GaN(10-10) with every top-layer Ga capped by one OH group and every top-layer N capped by one H, recoil ejection of OH from the surface, whole OH group kicked along the outward surface normal, 1 O–Ga bond to the surface, group's O atom 0.48 Å below the topmost atom, 0.99 nm² cell, 0 K
functional: r2SCAN molecular dynamics
remark: not checked against measurements
outward E_kin of OH after escape (estimate for 5.243 eV recoil): 0.14 eV
outward E_kin of OH after escape (estimate for 7.191 eV recoil): 2.16 eV